With r2SCAN, we obtain for MnAlCr₂Se₆ (R3) a rms displacement along one axis at 0 K (Mn) of 0.046 Å, a rms displacement along one axis at 0 K (Al) of 0.056 Å, a rms displacement along one axis at 0 K (Cr) of 0.043 Å and a rms displacement along one axis at 0 K (Se) of 0.042 Å. With r2SCAN, we obtain for the Mössbauer hyperfine parameters of 197Au in LaCuAuGa₂ (Imm2) a quadrupole splitting (Au) of 0.28 mm/s, a field gradient Vzz (Au) of 2.58 ×10²¹ V/m² and a field gradient's asymmetry (Au) of 0.41. With r2SCAN, we obtain for Ni on Ge(001) an interface energy of 0.24 J/m². Calculations on V_{Ge} in Li₂CaGeO₄ (I4̄2m) with HSE06 (remark: further charges may be stable) yield a transition level above valence band (-2/-4) of 3.71 eV and a transition level below conduction band (-2/-4) of 2.46 eV. Calculations on AgAlTeSe (I2₁2₁2₁) with r2SCAN+rVV10 yield a rms displacement at 298 K (Ag, a) of 0.198 Å, a rms displacement at 298 K (Ag, b) of 0.174 Å, a rms displacement at 298 K (Ag, c) of 0.185 Å, a rms displacement at 298 K (Al, a) of 0.117 Å, a rms displacement at 298 K (Al, b) of 0.119 Å and a rms displacement at 298 K (Al, c) of 0.115 Å. Calculations on NbNiIrAl (I4̄m2) with r2SCAN+SOC yield an orbital moments (spins along c, Nb) of 0.009 μB, an orbital moments (spins along c, Ni) of 0.034 μB, an orbital moments (spins along c, Ir) of 0.026 μB, an orbital moments (spins along [110], Nb) of -0.006 μB, an orbital moments (spins along [110], Ni) of 0.025 μB and an orbital moments (spins along [110], Ir) of 0.003 μB. Calculations on conduction-band electrons in Si(CN₂)₂ (Pn3̄m) with HSE06+SOC yield a Seebeck coefficient at 600 K (doping 1e+18 per cm³) of -770 μV/K, a Seebeck coefficient at 600 K (doping 1e+19 per cm³) of -572 μV/K, a Seebeck coefficient at 600 K (doping 1e+20 per cm³) of -374 μV/K and a Seebeck coefficient at 600 K (doping 1e+21 per cm³) of -181 μV/K. Calculations on Mg3Fe2O5 (P-1) with r2SCAN yield a Curie Weiss temperature of 83 K. With r2SCAN with HSE06 band edges, we obtain for S on N's site in BaSi2O2N2 (Pbcn) (in the growth that favours it most) a formation energy with Fermi level at valence band top (charge +1) of 0.85 eV. With r2SCAN with HSE06 band edges, we obtain for Hf_{Sn} in HfSnO₄ (Cmmm) (growth conditions giving the lowest defect formation energy) a formation energy with Fermi level at valence band top (charge 0) of 0.25 eV. With r2SCAN, we obtain for the Mössbauer hyperfine parameters of 197Au in LaAu₄Ga₄ (P4₂/nmc) a quadrupole splitting (Au) of -0.99 mm/s, a field gradient Vzz (Au) of -8.75 ×10²¹ V/m² and a field gradient's asymmetry (Au) of 0.62. With r2SCAN, we obtain for the Mössbauer hyperfine parameters of 197Au in La₆AuZn₂ (Fmmm) a quadrupole splitting (Au) of -0.72 mm/s, a field gradient Vzz (Au) of -6.25 ×10²¹ V/m² and a field gradient's asymmetry (Au) of 0.77. With GW (G0W0@HSE06), we obtain for stannite Ag₂CdGeSe₄ (I4̄2m) a computed least direct gap of 1.31 eV, a computed band gap with spin-orbit coupling of 1.24 eV and a computed least direct gap with spin-orbit coupling of 1.24 eV. Calculations on Li_{Ca} in Ca₂LaNbO₆ (Pc) (Wyckoff position 2a (0.23, 0.25, 0.75)) with r2SCAN with HSE06 band edges yield a transition level above valence band (+2/+1) of 0.92 eV and a transition level below conduction band (+2/+1) of 4.18 eV. With HSE06+SOC, we obtain for holes in LiBa2Si3 (Fddd) a Seebeck coefficient at 600 K (doping 1e+18 per cm³) of -86 μV/K. With r2SCAN with HSE06 band edges, we obtain for Mgᵢ in CaFe2O4-type MgAl₂O₄ (growth conditions giving the lowest defect formation energy) (remark: further charges may be stable) a formation energy with Fermi level at valence band top (charge +1) of 2.70 eV and a formation energy with Fermi level at valence band top (charge 0) of 8.80 eV. With r2SCAN, we obtain for the Mössbauer hyperfine parameters of 193Ir in HoIrSi (Pnma) a quadrupole splitting (Ir) of -2.55 mm/s, a field gradient Vzz (Ir) of -14.5 ×10²¹ V/m² and a field gradient's asymmetry (Ir) of 0.94. Calculations on orthorhombic V₂MoO₈(010) deposited on orthorhombic Sb₂S₃(100) with r2SCAN+rVV10 with HSE06 band edges yield a valence offset (film less substrate) of -1.68 eV and a conduction offset (film less substrate) of -1.52 eV. Calculations on Pt₂ZnIn₂ (Immm) with r2SCAN yield a field gradient Vzz (Pt) of -20.2 ×10²¹ V/m² and a field gradient's asymmetry (Pt) of 0.16. With r2SCAN+U, we obtain for K₂EuSi₄O₁₀ (P1̄) a Curie Weiss temperature of 3.4 K. Calculations on I_{Te} in Bi₃SbTe₆ (R3̄m) (3a site (0, 0, 0), most favorable growth conditions for the defect) with r2SCAN+rVV10 with HSE06 band edges (remark: further charges may be stable) yield a formation energy with Fermi level at valence band top (charge +1) of 0.41 eV. Calculations on the 193Ir Mössbauer spectrum of HoIr3B2 (P6/mmm) with r2SCAN yield a quadrupole splitting (Ir) of 2.67 mm/s, a field gradient Vzz (Ir) of 16.7 ×10²¹ V/m² and a field gradient's asymmetry (Ir) of 0.48. Calculations on LiH2PO4 (Pna21) (at 300 K) with r2SCAN yield a four phonon percent of heat carrying phonons scattering of 9 and a tunnelling percent of conductivity of 13. Calculations on Ca₂CuZn₂P₃ (P6₃/mmc) with r2SCAN+SOC (remark: The undoped crystal's own electrons and holes change the coefficient by 10 μV/K or more up to 10¹⁹ per cm³ at 600 K and up to 10¹⁹ at 900 K, and the second set's often at heavier doping and lower temperature too. Those values hang on the gap, and on giving electrons and holes the same relaxation time. r2SCAN usually makes a gap too narrow. HSE06 gives these bands a gap of 0.88 eV) yield a undoped Seebeck coefficient (c, 300 K) of -737 μV/K and a undoped Seebeck coefficient (c, 600 K) of -505 μV/K. Calculations on Ce3NiPt2In3 (P-62m) with r2SCAN yield a field gradient Vzz (Pt) of 43.2 ×10²¹ V/m² and a field gradient's asymmetry (Pt) of 0.00. Calculations on CsV₄S₈ (C2) with r2SCAN yield a nearest neighbours (V–S) of 2.24 Å and a nearest neighbours (Cs–S) of 3.46 Å. Calculations on SrLa12Co6 (Im-3) with r2SCAN yield a mean spins with what they induce (Co) of 0.43 μB. With HSE06+SOC, we obtain for holes in the valence band of antiperovskite Sc₃PbB a highest power factor over relaxation time (300 K) of 7.6 ×10¹⁰ W/(m K² s), a highest power factor over relaxation time (600 K) of 24 ×10¹⁰ W/(m K² s) and a highest power factor over relaxation time (900 K) of 35 ×10¹⁰ W/(m K² s). With r2SCAN, we obtain for Ba₃PtO₅ (P4/mbm) a Curie temperature of 109 K, a mean field temperature of 124 K, a Curie Weiss temperature of 124 K and a magnon bandwidth of 44 meV. Calculations on Cs₂YbCl₄ (I4/mmm) with GW (G0W0@r2SCAN) yield a computed band gap of 2.81 eV. Calculations on the Mössbauer hyperfine parameters of 197Au in La₂Rh₄AuSb₃ (P4̄m2) with r2SCAN yield a quadrupole splitting (Au) of 0.70 mm/s, a field gradient Vzz (Au) of 6.59 ×10²¹ V/m² and a field gradient's asymmetry (Au) of 0.00. With r2SCAN, we obtain for double perovskite Y₂CoRuO₆ a Neel temperature of 86 K, a mean field temperature of 166 K, a Curie Weiss temperature of -6.5 K, a magnon bandwidth of 64 meV, a fastest magnon speed of 11 km/s and a slowest magnon speed of 4.0 km/s.